With HSE06 on r²SCAN geometries, we obtain for an O atom (of a hydroxyl; neighbours Zn at 1.99 Å (which has 4 O), In at 2.16 Å (6 O), In at 2.51 Å (6 O); H at 0.971 Å; 0.97 Å from the defect) at interstitial H (charge +1; as a hydroxyl; nearest metals Zn at 2.3 Å, In at 2.5 Å, Zn at 2.6 Å, In at 2.6 Å and In at 2.8 Å) in amorphous InGaZnO_x (In/Ga/Zn molar ratio 2/2/1) (remark: such values missed their lab check; a learned potential made the glass) a ¹⁷O C_Q of -5.95 MHz and an electric-field-gradient (EFG) asymmetry η of 0.49.

With r²SCAN, we obtain for an O atom (bonded to 2 In and 2 Zn; 3.90 Å from the defect) at an O vacancy holding two H (charge 0; as two H on metals; the missing O was bonded to 1 In, 1 Ga and 1 Zn; nearest metals Zn at 1.5 Å, Ga at 2.0 Å, In at 2.2 Å, Ga at 2.8 Å and Zn at 3.7 Å) in amorphous InGaZnO_x (In/Ga/Zn molar ratio 2/1/1) (remark: such values missed their lab check; a learned potential made the glass; the sign means little, as η is near 1) a ¹⁷O C_Q of -1.86 MHz and an electric-field-gradient (EFG) asymmetry η of 1.

With LAK on r²SCAN geometries, we obtain for an O atom (bonded to 3 Ga at 1.84 to 1.91 Å) in amorphous Ga2O3 (defect-free, quenched sample 3) (remark: such values missed their lab check; a learned potential made the glass) a ¹⁷O C_Q of 6.24 MHz.

With HSE06 on r²SCAN geometries, we obtain for an O atom (bonded to 3 In and 1 Zn; 2.52 Å from the defect) at an O vacancy holding one H (charge -1; as H on metal; the missing O was bonded to 2 In, 1 Ga and 1 Zn; nearest metals In at 2.1 Å, Ga at 2.1 Å, Zn at 2.2 Å, In at 2.3 Å and Zn at 3.3 Å) in amorphous form of InGaZnO4 (remark: such values missed their lab check; a learned potential made the glass; it may ionize in a larger cell; metals trap two of the electrons, and in HSE06 such forms are almost never as stable as charge +1; the sign means little, as η is near 1) a ¹⁷O C_Q of 1.20 MHz.

With LAK on r²SCAN geometries, we obtain for an O atom (bonded to 4 In; to 3 In without the defect; 2.83 Å from the defect) at an O vacancy holding one H (charge -1; as H on metal; the missing O was bonded to 3 In; nearest metals In at 2.1 Å, In at 2.4 Å, In at 2.5 Å, In at 3.2 Å and In at 3.6 Å) in amorphous In2O3 (remark: such values missed their lab check; a learned potential made the glass; it may ionize in a larger cell; metals trap two of the electrons, and in HSE06 such forms are almost never as stable as charge +1; includes a lasting rearrangement of the glass) a ¹⁷O C_Q of 3.18 MHz.

Calculations on an O atom (bonded to 1 In and 3 Zn; 2.84 Å from the defect) at interstitial H (charge -1; as a hydroxyl; nearest metals In at 2.6 Å, In at 2.6 Å, Zn at 2.7 Å, Zn at 2.8 Å and Zn at 3.0 Å) in amorphous InGaZnO_x (In/Ga/Zn molar ratio 2/1/2) with r²SCAN (remark: such values missed their lab check; a learned potential made the glass; it may ionize in a larger cell; metals trap two of the electrons, and in HSE06 such forms are almost never as stable as charge +1; includes a lasting rearrangement of the glass) yield a ¹⁷O C_Q of -3.06 MHz and an electric-field-gradient (EFG) asymmetry η of 0.20.

With r²SCAN, we obtain for an O atom (bonded to 4 In; 3.21 Å from the defect) at an O vacancy (charge +2; the missing O was bonded to 4 In; nearest metals In at 2.4 Å, In at 2.5 Å, In at 2.6 Å, In at 3.1 Å and In at 3.2 Å) in In-Ga-O in the amorphous phase (In:Ga at. ratio 3:1) (remark: such values missed their lab check; a learned potential made the glass; includes a lasting rearrangement of the glass) a ¹⁷O C_Q of 3.62 MHz and an electric-field-gradient (EFG) asymmetry η of 0.47.

With HSE06 on r²SCAN geometries, we obtain for an O atom (bonded to 1 In and 3 Zn; 3.69 Å from the defect) at interstitial H (charge +1; as a hydroxyl; nearest metals Zn at 2.4 Å, Zn at 2.4 Å, Zn at 2.4 Å, In at 2.5 Å and In at 2.7 Å) in In-Zn-O in the amorphous phase (In:Zn at. ratio 1:3) (remark: such values missed their lab check; a learned potential made the glass) a ¹⁷O C_Q of 3.63 MHz.

With HSE06 on r²SCAN geometries, we obtain for an O atom (neighbours Ga at 1.88 Å (which has 5 O), Ga at 1.91 Å (5 O), In at 2.02 Å (5 O); 2.51 Å from the defect) at an O vacancy holding one H (charge -1; as H on metal; the missing O was bonded to 2 In and 2 Ga; nearest metals Ga at 1.9 Å, Ga at 2.4 Å, In at 2.5 Å, In at 2.6 Å and In at 2.7 Å) in amorphous In-Ga oxide (In:Ga = 1:2) (remark: such values missed their lab check; a learned potential made the glass; metals trap two of the electrons, and in HSE06 such forms are almost never as stable as charge +1) a ¹⁷O C_Q of 5.90 MHz and an electric-field-gradient (EFG) asymmetry η of 0.07.

With r²SCAN, we obtain for an O atom (bonded to 1 In and 2 Ga; 2.97 Å from the defect) at an O vacancy holding two H (charge +2; as one H on metal and a hydroxyl; the missing O was bonded to 3 Ga; nearest metals Ga at 2.0 Å, Ga at 2.2 Å, Ga at 2.6 Å, Ga at 3.2 Å and Ga at 3.4 Å) in In-Ga-O in the amorphous phase (In:Ga at. ratio 1:5) (remark: such values missed their lab check; a learned potential made the glass; the sign means little, as η is near 1) a ¹⁷O C_Q of 4.36 MHz and an electric-field-gradient (EFG) asymmetry η of 0.90.

Calculations on an O atom (bonded to 1 In and 3 Zn; to 1 Ga and 2 Zn without the defect; 2.38 Å from the defect) at interstitial H (charge -1; as a hydroxyl; nearest metals Zn at 2.4 Å, Zn at 2.5 Å, In at 2.7 Å, Zn at 2.8 Å and Zn at 3.3 Å) in amorphous InGaZnO_x (In/Ga/Zn molar ratio 1/1/2) with r²SCAN (remark: such values missed their lab check; a learned potential made the glass; metals trap two of the electrons, and in HSE06 such forms are almost never as stable as charge +1; includes a lasting rearrangement of the glass) yield a ¹⁷O C_Q of 1.77 MHz and an electric-field-gradient (EFG) asymmetry η of 0.78.

Calculations on an O atom (bonded to 2 In and 2 Zn; 3.80 Å from the defect) at interstitial H (charge -1; as a hydroxyl; nearest metals Zn at 2.5 Å, Zn at 2.6 Å, In at 2.6 Å, In at 2.6 Å and In at 2.8 Å) in amorphous In-Zn oxide (In:Zn = 2:1) with LAK on r²SCAN geometries (remark: such values missed their lab check; a learned potential made the glass; it may ionize in a larger cell; metals trap two of the electrons, and in HSE06 such forms are almost never as stable as charge +1; includes a lasting rearrangement of the glass) yield a ¹⁷O C_Q of -2.86 MHz.

With r²SCAN, we obtain for an O atom (bonded to 1 In and 3 Zn; 3.27 Å from the defect) at an O vacancy (charge 0; the missing O was bonded to 4 Zn; nearest metals Zn at 1.4 Å, Zn at 1.7 Å, Zn at 2.1 Å, Zn at 2.5 Å and Zn at 3.6 Å) in amorphous In-Zn oxide (In:Zn = 1:5) (remark: such values missed their lab check; a learned potential made the glass) a ¹⁷O C_Q of -2.04 MHz and an electric-field-gradient (EFG) asymmetry η of 0.53.

With r²SCAN, we obtain for an O atom (bonded to 1 In and 3 Zn; 2.79 Å from the defect) at an O vacancy holding one H (charge -1; as H on metal; the missing O was bonded to 1 In, 1 Ga and 1 Zn; nearest metals Ga at 2.0 Å, In at 2.1 Å, Zn at 2.4 Å, In at 3.2 Å and Zn at 3.5 Å) in amorphous In-Ga-Zn oxide (In:Ga:Zn = 1:1:4) (remark: such values missed their lab check; a learned potential made the glass; it may ionize in a larger cell; metals trap two of the electrons, and in HSE06 such forms are almost never as stable as charge +1) a ¹⁷O C_Q of -0.81 MHz and an electric-field-gradient (EFG) asymmetry η of 0.71.

With HSE06 on r²SCAN geometries, we obtain for an O atom (bonded to 2 In and 2 Zn; 2.44 Å from the defect) at interstitial H (charge -1; as H on metal; nearest metals Zn at 1.5 Å, In at 2.2 Å, Zn at 2.5 Å, In at 2.6 Å and Zn at 2.8 Å) in In-Zn-O in the amorphous phase (In:Zn at. ratio 1:2) (remark: such values missed their lab check; a learned potential made the glass; usually not the lowest form at this charge; includes a lasting rearrangement of the glass) a ¹⁷O C_Q of -2.67 MHz.

Calculations on an O atom (bonded to 2 In and 1 Ga; 3.81 Å from the defect) at an O vacancy (charge 0; the missing O was bonded to 3 In and 1 Ga; nearest metals Ga at 1.7 Å, In at 2.2 Å, In at 2.5 Å, In at 2.6 Å and Zn at 3.1 Å) in amorphous InGaZnO_x (In/Ga/Zn molar ratio 1/3/2) with LAK on r²SCAN geometries (remark: such values missed their lab check; a learned potential made the glass) yield a ¹⁷O C_Q of 4.26 MHz.

With r²SCAN, we obtain for an O atom (bonded to 1 In, 2 Ga and 1 Zn; 3.05 Å from the defect) at interstitial H (charge -1; as H on metal; nearest metals In at 1.9 Å, In at 2.0 Å, Zn at 2.8 Å, In at 2.9 Å and Ga at 3.2 Å) in amorphous In-Ga-Zn oxide (In:Ga:Zn = 1:4:1) (remark: such values missed their lab check; a learned potential made the glass; usually not the lowest form at this charge) a ¹⁷O C_Q of 2.39 MHz and an electric-field-gradient (EFG) asymmetry η of 0.32.

Calculations on an O atom (bonded to 1 In, 2 Ga and 1 Zn; 3.96 Å from the defect) at interstitial H (charge -1; as a hydroxyl; nearest metals Ga at 2.4 Å, Zn at 2.5 Å, Zn at 2.5 Å, In at 2.6 Å and Ga at 2.8 Å) in amorphous InGaZnO_x (In/Ga/Zn molar ratio 1/2/1) with HSE06 on r²SCAN geometries (remark: such values missed their lab check; a learned potential made the glass; metals trap two of the electrons, and in HSE06 such forms are almost never as stable as charge +1) yield a ¹⁷O C_Q of -2.28 MHz.

With r²SCAN, we obtain for an O atom (neighbours Zn at 1.93 Å (which has 4 O), Zn at 2.10 Å (4 O), In at 2.13 Å (5 O), In at 2.42 Å (4 O); 3.05 Å from the defect) at an O vacancy holding one H (charge -1; as H on metal; the missing O was bonded to 2 In and 2 Zn; nearest metals In at 1.6 Å, In at 1.9 Å, In at 2.5 Å, Zn at 2.5 Å and Zn at 2.8 Å) in amorphous InGaZnO_x (In/Ga/Zn molar ratio 5/1/6) (remark: such values missed their lab check; a learned potential made the glass; it may ionize in a larger cell; metals trap two of the electrons, and in HSE06 such forms are almost never as stable as charge +1; includes a lasting rearrangement of the glass) a ¹⁷O C_Q of -2.51 MHz and an electric-field-gradient (EFG) asymmetry η of 0.65.

Calculations on an O atom (bonded to 1 Ga and 3 Zn; 3.15 Å from the defect) at an O vacancy holding one H (charge +1; as H on metal; the missing O was bonded to 2 Ga and 2 Zn; nearest metals Ga at 1.7 Å, Zn at 2.5 Å, Zn at 2.7 Å, Zn at 3.4 Å and Ga at 3.6 Å) in amorphous Ga-Zn oxide (Ga:Zn = 1:2) with r²SCAN (remark: such values missed their lab check; a learned potential made the glass; includes a lasting rearrangement of the glass) yield a ¹⁷O C_Q of 2.46 MHz and an electric-field-gradient (EFG) asymmetry η of 0.67.

With LAK on r²SCAN geometries, we obtain for an O atom (bonded to 1 In, 1 Ga and 1 Zn; 3.79 Å from the defect) at interstitial H (charge -1; as a hydroxyl; nearest metals In at 2.4 Å, Zn at 2.5 Å, In at 2.5 Å, In at 2.8 Å and In at 2.9 Å) in amorphous InGaZnO_x (In/Ga/Zn molar ratio 4/1/1) (remark: such values missed their lab check; a learned potential made the glass; metals trap two of the electrons, and in HSE06 such forms are almost never as stable as charge +1; includes a lasting rearrangement of the glass) a ¹⁷O C_Q of 4.14 MHz.

With LAK on r²SCAN geometries, we obtain for an O atom (bonded to 4 In; to 5 In without the defect; 2.92 Å from the defect) at interstitial H (charge -1; as a hydroxyl; nearest metals In at 2.4 Å, In at 2.6 Å, In at 2.7 Å, In at 2.8 Å and Ga at 3.1 Å) in amorphous In-Ga oxide (In:Ga = 2:1) (remark: such values missed their lab check; a learned potential made the glass; metals trap two of the electrons, and in HSE06 such forms are almost never as stable as charge +1) a ¹⁷O C_Q of -2.35 MHz.

With LAK on r²SCAN geometries, we obtain for an O atom (bonded to 4 In; 2.64 Å from the defect) at interstitial H (charge -1; as a hydroxyl; nearest metals In at 2.4 Å, In at 2.5 Å, Ga at 2.8 Å, In at 2.9 Å and In at 3.0 Å) in amorphous In-Ga oxide (In:Ga = 1:1) (remark: such values missed their lab check; a learned potential made the glass; it may ionize in a larger cell; metals trap two of the electrons, and in HSE06 such forms are almost never as stable as charge +1; includes a lasting rearrangement of the glass) a ¹⁷O C_Q of 3.36 MHz.

With LAK on r²SCAN geometries, we obtain for an O atom (bonded to 1 In and 2 Ga; 2.62 Å from the defect) at an O vacancy holding one H (charge +1; as H on metal; the missing O was bonded to 1 In and 2 Ga; nearest metals Ga at 1.7 Å, In at 2.0 Å, Ga at 2.8 Å, Ga at 2.9 Å and Ga at 3.3 Å) in amorphous In-Ga-Zn oxide (In:Ga:Zn = 2:3:1) (remark: such values missed their lab check; a learned potential made the glass) a ¹⁷O C_Q of 4.99 MHz.

Calculations on an O atom (bonded to 1 In and 3 Zn at 1.94 to 2.12 Å) in amorphous InGaZnO_x (In/Ga/Zn molar ratio 2/1/3) (quenched, defect-free, sample ID 1) with LAK on r²SCAN geometries (remark: such values missed their lab check; a learned potential made the glass) yield a ¹⁷O C_Q of 3.69 MHz.

Calculations on an O atom (bonded to 2 Ga and 2 Zn at 1.86 to 2.32 Å) in Ga-Zn-O in the amorphous phase (Ga:Zn at. ratio 1:1) (quenched, defect-free, sample ID 2) with r²SCAN with semicore states (remark: such values missed their lab check; a learned potential made the glass; the sign means little, as η is near 1) yield a ¹⁷O C_Q of -3.36 MHz.

With LAK on r²SCAN geometries, we obtain for an O atom (bonded to 1 In and 3 Zn at 1.97 to 2.14 Å) in amorphous InGaZnO_x (In/Ga/Zn molar ratio 4/2/3) (quenched, defect-free, sample ID 6) (remark: such values missed their lab check; a learned potential made the glass) a ¹⁷O C_Q of 2.39 MHz.

Calculations on an O atom (bonded to 3 In and 1 Zn at 1.93 to 2.21 Å) in amorphous In-Ga-Zn oxide (In:Ga:Zn = 10:1:1) (defect-free, quenched sample 2) with r²SCAN (remark: such values missed their lab check; a learned potential made the glass) yield a ¹⁷O C_Q of -2.08 MHz and an electric-field-gradient (EFG) asymmetry η of 0.23.

Calculations on an O atom (bonded to 4 In; 3.38 Å from the defect) at interstitial H (charge -1; as H on metal; nearest metals In at 1.8 Å, Ga at 1.8 Å, In at 3.1 Å, Ga at 3.1 Å and In at 3.4 Å) in amorphous InGaZnO_x (In/Ga/Zn molar ratio 3/1/1) with HSE06 on r²SCAN geometries (remark: such values missed their lab check; a learned potential made the glass; usually not the lowest form at this charge) yield a ¹⁷O C_Q of -2.61 MHz.

With LAK on r²SCAN geometries, we obtain for an O atom (bonded to 4 Zn at 1.91 to 2.02 Å) (the higher in coupling of 2 such) in Ga-Zn-O in the amorphous phase (Ga:Zn at. ratio 1:5) (quenched, defect-free, sample ID 2) (remark: such values missed their lab check; a learned potential made the glass) a ¹⁷O C_Q of -1.48 MHz.